Calculated properties

When Bi9Sb4As3 [R-3m, #166] is calculated with r2SCAN, intrinsic part, bands filled at 300 K, the spin Hall conductivity in r2SCAN is 1188 ħ/e S/cm and the spin Hall conductivity in r2SCAN with the spin along its own flow is 68 ħ/e S/cm.
We ran r2SCAN, for the best-conducting or the mean polarisation on La2Nd2O5 [C2/m, #12] (remark: above a zero of ε1 at 0.25 eV that is too damped to count) and found that its energy of the lowest plasmon for the best-conducting or the mean polarisation is 2.06 eV.
When ordered Hg0.5Zn0.5I2 [I41cd, #110] (temperature: 300) is calculated with r²SCAN, the lattice thermal conductivity in its best direction at 300 K by the Boltzmann equation in r2SCAN is 0.18 W/(m K), the mean lattice thermal conductivity with one isotope of each element at 300 K by the Boltzmann equation in r2SCAN is 0.15 W/(m K), the share of the heat-carrying phonons' scattering that is by four-phonon collisions at 300 K by the Boltzmann equation in r2SCAN is 18.0 %, the free path beyond which half of the heat is carried at 300 K by the Boltzmann equation in r2SCAN is 12.3 nm, the lattice thermal conductivity along a at 300 K by the Boltzmann equation in r2SCAN is 0.13 W/(m K) and the lattice thermal conductivity along b at 300 K by the Boltzmann equation in r2SCAN is 0.13 W/(m K).
We ran r2SCAN+D4 on Si2Te3 [P-31m] and found that its density is 5.12 g/cm³, its energy above competing phases is 108 meV/atom and its states at Fermi level is 0.41 per eV per atom. In the lab, Si2Te3 (hexagonal, P-31c) shows a density of 4.5 g/cm³.
We ran r²SCAN on HfNiSi [P-62m, #189] (remark: without scattering by electrons; metallic, and in good metals electrons carry most of the heat; the lattice part leaves out scattering by electrons, so may be too high) and found that its lattice thermal conductivity along a at 300 K by the Boltzmann equation in r2SCAN is 5.73 W/(m K), its lattice thermal conductivity along b at 300 K by the Boltzmann equation in r2SCAN is 5.73 W/(m K), its lattice thermal conductivity along c at 300 K by the Boltzmann equation in r2SCAN is 12.58 W/(m K), its mean lattice thermal conductivity with one isotope of each element at 300 K by the Boltzmann equation in r2SCAN is 8.23 W/(m K) and its lattice thermal conductivity in its best direction at 300 K by the Boltzmann equation in r2SCAN is 12.58 W/(m K).
We ran LDA on LaOTe [P4/nmm, #129] and found that its volume is 21.9 Å³/atom.
We ran Boltzmann equation in r2SCAN+rVV10 on LaAgSe2 [P-421m, #113] and found that its share of the lattice thermal conductivity that is tunnelling between modes at 300 K by the Boltzmann equation in r2SCAN is 18.92 %, its ratio of the best direction's lattice thermal conductivity to the worst's at 300 K by the Boltzmann equation in r2SCAN is 1.07, its lattice thermal conductivity in its worst direction at 300 K by the Boltzmann equation in r2SCAN is 0.94 W/(m K), its mean width of the phonons, as a share of their frequency, at 300 K by the Boltzmann equation in r2SCAN is 6.59 % and its mean lattice thermal conductivity at 300 K by the Boltzmann equation in r2SCAN is 0.96 W/(m K).
When ordered MgGa0.5Al1.5C2 [P-3m1, #164] is calculated with HSE06, the static dielectric constant is 22.1.
We ran r²SCAN on Sc4TiC4 [C2/m] (remark: the magnetic order is undecided) and found that its net magnetic moment is 0.04 μB/atom.
When LiCuO2 [I41/amd, #141] is calculated with r2SCAN+U, the formation energy is -1.23 eV/atom.
When β-B2O3 is calculated with r²SCAN, the formation energy is -2.53 eV/atom. In experiments on B2O3 (hexagonal, P3121), the formation enthalpy is -1273.5 kJ/mol (298 K).
We ran TASK on AgBS2 [I-42d, #122] and found that its calculated excess of the least direct gap over the band gap in TASK is 0.16 eV.